monoclinic Au3P7Sn in #11 / HSE06 hybrid DFT / computed bandgap: 0.5 eV
(131)-oriented orthorhombic MnPt5 surface in #65 / r2SCAN meta-GGA / surface energy σ: 1.7 J m-2
(100)-oriented tetragonal GaMg surface in #88 / the study of adsorption in HSE06+D4 (starting from r2SCAN's structures) / Cl* adsorption energy ΔE_ads (hybrid DFT, HSE06+D4): -2.05 eV
monoclinic AsBe2P3Si2 in #5, Al interstitial / r2SCAN, against HSE06's band edges / depth of the defect's deepest level from the nearer band edge: 0.79 eV